Computed values

| Crystal | Case | Theory | Remark | Result |
|---|---|---|---|---|
| a-In-Zn-O (cation ratio In:Zn = 1:2) | O atom (bonded to 2 In and 2 Zn at 1.90 to 2.61 Å), defect-free quenched configuration #3 | LAK on r2SCAN geometries | such values missed their lab check; a learned potential made the glass | electric quadrupole coupling constant C_Q of the O-17 nucleus 2.78 MHz |
| a-In-Zn-O (cation ratio In:Zn = 5:1) | O atom (bonded to 3 In at 2.02 to 2.16 Å), defect-free quenched configuration #7 | r2SCAN with semicore states | such values missed their lab check; a learned potential made the glass | electric quadrupole coupling constant C_Q of the O-17 nucleus 5.11 MHz |
| amorphous In-Ga-Zn-O (In:Ga:Zn = 2:1:2) | O atom (bonded to 1 In, 1 Ga and 1 Zn at 1.83 to 2.25 Å), defect-free quenched configuration #7 | LAK on r2SCAN geometries | such values missed their lab check; a learned potential made the glass | electric quadrupole coupling constant C_Q of the O-17 nucleus 5.37 MHz |
| amorphous In-Ga-Zn-O (In:Ga:Zn = 3:1:1) | O atom (bonded to 3 In; 3.83 Å from the defect) at an O vacancy holding one H (charge -1; as H on metal; the missing O was bonded to 2 In and 2 Zn; nearest metals Zn at 1.7 Å, In at 2.2 Å, Zn at 2.3 Å, In at 2.6 Å and Zn at 3.7 Å) | r2SCAN | such values missed their lab check; a learned potential made the glass; it may ionize in a larger cell; metals trap two of the electrons, and in HSE06 such forms are almost never as stable as charge +1 | electric quadrupole coupling constant C_Q of the O-17 nucleus 5.39 MHz; electric-field-gradient (EFG) asymmetry η 0.44 |
| amorphous In-Ga-Zn-O (In:Ga:Zn = 1:3:6) | O atom (bonded to 4 Zn; 3.72 Å from the defect) at an O vacancy holding one H (charge +1; as H on metal; the missing O was bonded to 2 Ga and 1 Zn; nearest metals Ga at 1.8 Å, Ga at 1.8 Å, Zn at 2.6 Å, Zn at 3.2 Å and Ga at 3.4 Å) | LAK on r2SCAN geometries | such values missed their lab check; a learned potential made the glass | electric quadrupole coupling constant C_Q of the O-17 nucleus 1.29 MHz |
| a-In-Ga-O (cation ratio In:Ga = 1:2) | O atom (bonded to 2 In and 1 Ga at 1.82 to 2.12 Å), defect-free quenched configuration #4 | r2SCAN with semicore states | such values missed their lab check; a learned potential made the glass | electric quadrupole coupling constant C_Q of the O-17 nucleus 5.00 MHz |
| a-Ga-Zn-O (cation ratio Ga:Zn = 5:1) | O atom (bonded to 2 Ga and 1 Zn; 2.22 Å from the defect) at an O vacancy holding two H (charge 0; as two H on metals; the missing O was bonded to 3 Ga; nearest metals Ga at 1.7 Å, Ga at 1.9 Å, Ga at 2.1 Å, Zn at 2.9 Å and Ga at 3.0 Å) | HSE06 on r2SCAN geometries | such values missed their lab check; a learned potential made the glass | electric quadrupole coupling constant C_Q of the O-17 nucleus 4.72 MHz |
| amorphous In-Ga-Zn-O (In:Ga:Zn = 1:4:1) | O atom (bonded to 3 Ga at 1.86 to 1.99 Å), defect-free quenched configuration #5 | LAK on r2SCAN geometries | such values missed their lab check; a learned potential made the glass | electric quadrupole coupling constant C_Q of the O-17 nucleus 5.13 MHz |
| amorphous In-Zn oxide (In:Zn = 1:1) | O atom (bonded to 4 In at 2.21 to 2.30 Å), defect-free, quenched sample 5 | r2SCAN with semicore states | such values missed their lab check; a learned potential made the glass | electric quadrupole coupling constant C_Q of the O-17 nucleus -1.92 MHz |
| a-In-Ga-O (cation ratio In:Ga = 1:1) | O atom (bonded to 4 In; 2.52 Å from the defect) at an O vacancy holding one H (charge -1; as H on metal; the missing O was bonded to 4 In; nearest metals In at 2.0 Å, In at 2.1 Å, In at 2.3 Å, In at 2.4 Å and In at 3.8 Å) | HSE06 on r2SCAN geometries | such values missed their lab check; a learned potential made the glass; it may ionize in a larger cell; metals trap two of the electrons, and in HSE06 such forms are almost never as stable as charge +1 | electric quadrupole coupling constant C_Q of the O-17 nucleus -3.29 MHz |
| amorphous Ga-Zn oxide (Ga:Zn = 1:5) | O atom (bonded to 4 Zn at 1.96 to 2.03 Å) (the highest in coupling of 3 such), defect-free, quenched sample 7 | LAK on r2SCAN geometries | such values missed their lab check; a learned potential made the glass | electric quadrupole coupling constant C_Q of the O-17 nucleus -2.25 MHz |
| a-In-Zn-O (cation ratio In:Zn = 1:5) | O atom (bonded to 1 In and 3 Zn; to 2 In and 3 Zn without the defect; 3.95 Å from the defect) at interstitial H (charge +1; as a hydroxyl; nearest metals Zn at 2.4 Å, Zn at 2.5 Å, Zn at 2.5 Å, Zn at 2.6 Å and Zn at 2.6 Å) | r2SCAN | such values missed their lab check; a learned potential made the glass; includes a lasting rearrangement of the glass | electric quadrupole coupling constant C_Q of the O-17 nucleus 2.45 MHz; electric-field-gradient (EFG) asymmetry η 0.44 |
| amorphous In-Ga-Zn-O (In:Ga:Zn = 5:1:6) | O atom (bonded to 1 In and 3 Zn; 3.03 Å from the defect) at an O vacancy holding two H (charge +2; as one H on metal and a hydroxyl; the missing O was bonded to 4 Zn; nearest metals Zn at 1.9 Å, Zn at 1.9 Å, Zn at 2.0 Å, Zn at 2.0 Å and Ga at 3.6 Å) | LAK on r2SCAN geometries | such values missed their lab check; a learned potential made the glass | electric quadrupole coupling constant C_Q of the O-17 nucleus 1.81 MHz |
| amorphous In-Ga-Zn-O (In:Ga:Zn = 1:2:1) | O atom (bonded to 2 In and 2 Zn; 2.72 Å from the defect) at an O vacancy (charge 0; the missing O was bonded to 1 In, 1 Ga and 1 Zn; nearest metals In at 1.3 Å, Ga at 1.7 Å, Zn at 3.2 Å, In at 3.4 Å and Zn at 3.5 Å) | r2SCAN | such values missed their lab check; a learned potential made the glass; includes a lasting rearrangement of the glass; the sign means little, as η is near 1 | electric quadrupole coupling constant C_Q of the O-17 nucleus 3.59 MHz; electric-field-gradient (EFG) asymmetry η 0.90 |
| amorphous In-Ga-Zn-O (In:Ga:Zn = 3:2:1) | O atom (bonded to 2 In and 2 Zn; 3.30 Å from the defect) at interstitial H (charge -1; as a hydroxyl; nearest metals In at 2.6 Å, Zn at 2.6 Å, In at 2.7 Å, Ga at 2.8 Å and Ga at 3.0 Å) | r2SCAN | such values missed their lab check; a learned potential made the glass; it may ionize in a larger cell; metals trap two of the electrons, and in HSE06 such forms are almost never as stable as charge +1 | electric quadrupole coupling constant C_Q of the O-17 nucleus 3.06 MHz; electric-field-gradient (EFG) asymmetry η 0.42 |
| amorphous In-Ga-Zn-O (In:Ga:Zn = 1:3:2) | O atom (bonded to 1 In, 2 Ga and 1 Zn; to 1 In, 1 Ga and 1 Zn without the defect; 3.70 Å from the defect) at an O vacancy holding one H (charge -1; as H on metal; the missing O was bonded to 2 Ga and 2 Zn; nearest metals Ga at 1.8 Å, Zn at 2.2 Å, Ga at 2.4 Å, Zn at 3.3 Å and Ga at 3.6 Å) | r2SCAN | such values missed their lab check; a learned potential made the glass; metals trap two of the electrons, and in HSE06 such forms are almost never as stable as charge +1 | electric quadrupole coupling constant C_Q of the O-17 nucleus 3.16 MHz; electric-field-gradient (EFG) asymmetry η 0.76 |
| amorphous In-Ga oxide (In:Ga = 2:1) | O atom (neighbours Ga at 1.84 Å (which has 4 O), In at 2.19 Å (5 O), In at 2.44 Å (5 O), In at 2.44 Å (6 O); 2.33 Å from the defect) at an O vacancy (charge 0; the missing O was bonded to 2 In and 2 Ga; nearest metals Ga at 1.6 Å, In at 2.1 Å, Ga at 2.2 Å, In at 2.4 Å and Ga at 3.4 Å) | HSE06 on r2SCAN geometries | such values missed their lab check; a learned potential made the glass; the structure isn't a minimum in HSE06; the sign means little, as η is near 1 | electric quadrupole coupling constant C_Q of the O-17 nucleus -2.82 MHz; electric-field-gradient (EFG) asymmetry η 1 |
| a-InGaZnO4 | O atom (bonded to 1 In, 1 Ga and 2 Zn; 2.75 Å from the defect) at an O vacancy with one H 2.1 Å away (charge -1; as H on metal; the missing O was bonded to 1 Ga and 2 Zn; the metals nearest to the vacant site are Zn at 1.4 Å, Ga at 1.6 Å, Zn at 2.8 Å, Zn at 3.4 Å and Zn at 3.6 Å) | r2SCAN | such values missed their lab check; a learned potential made the glass; metals trap two of the electrons, and in HSE06 such forms are almost never as stable as charge +1 | electric quadrupole coupling constant C_Q of the O-17 nucleus -2.25 MHz; electric-field-gradient (EFG) asymmetry η 0.23 |
| amorphous In-Ga-Zn-O (In:Ga:Zn = 2:1:1) | O atom (bonded to 3 In and 1 Zn at 1.95 to 2.22 Å), defect-free quenched configuration #8 | r2SCAN with semicore states | such values missed their lab check; a learned potential made the glass | electric quadrupole coupling constant C_Q of the O-17 nucleus -2.99 MHz |
| a-In-Zn-O (cation ratio In:Zn = 1:3) | O atom (bonded to 4 Zn at 2.00 to 2.15 Å), defect-free quenched configuration #7 | r2SCAN with semicore states | such values missed their lab check; a learned potential made the glass | electric quadrupole coupling constant C_Q of the O-17 nucleus -1.89 MHz |
| amorphous In-Ga-Zn-O (In:Ga:Zn = 2:3:1) | O atom (bonded to 3 Ga at 1.86 to 1.94 Å), defect-free quenched configuration #4 | r2SCAN with semicore states | such values missed their lab check; a learned potential made the glass | electric quadrupole coupling constant C_Q of the O-17 nucleus 6.30 MHz |
| a-In-Ga-O (cation ratio In:Ga = 1:5) | O atom (bonded to 1 In and 2 Ga; 3.99 Å from the defect) at an O vacancy holding two H (charge +2; as one H on metal and a hydroxyl; the missing O was bonded to 1 In and 2 Ga; nearest metals Ga at 1.8 Å, Ga at 1.9 Å, In at 2.5 Å, Ga at 3.2 Å and Ga at 3.6 Å) | r2SCAN | such values missed their lab check; a learned potential made the glass | electric quadrupole coupling constant C_Q of the O-17 nucleus 5.23 MHz; electric-field-gradient (EFG) asymmetry η 0.33 |
| amorphous Ga-Zn oxide (Ga:Zn = 2:1) | O atom (bonded to 2 Ga and 2 Zn; 2.74 Å from the defect) at an O vacancy holding one H (charge -1; as H on metal; the missing O was bonded to 3 Ga; nearest metals Ga at 1.7 Å, Ga at 1.8 Å, Ga at 2.2 Å, Zn at 2.9 Å and Ga at 3.1 Å) | LAK on r2SCAN geometries | such values missed their lab check; a learned potential made the glass; metals trap two of the electrons | electric quadrupole coupling constant C_Q of the O-17 nucleus 2.44 MHz |
| amorphous In-Ga-Zn oxide (In:Ga:Zn = 2:1:3) | O atom (bonded to 2 In and 1 Ga; 3.62 Å from the defect) at interstitial H (charge +1; as a hydroxyl; nearest metals Ga at 2.5 Å, In at 2.5 Å, Ga at 2.8 Å, Zn at 2.9 Å and In at 2.9 Å) | LAK on r2SCAN geometries | such values missed their lab check; a learned potential made the glass | electric quadrupole coupling constant C_Q of the O-17 nucleus 5.11 MHz |